Simulation summary

Al(CH3CH(CH2)CH3)3Cl adsorbed on Al-terminated θ-CuAl2(001) by r2SCAN+rVV10//rev-vdW-DF2 (remark: the same calculation in rev-vdW-DF2 missed its lab check) -> formation energy referenced to solid Al and gas-phase CH4, HCl and H2 5.68 eV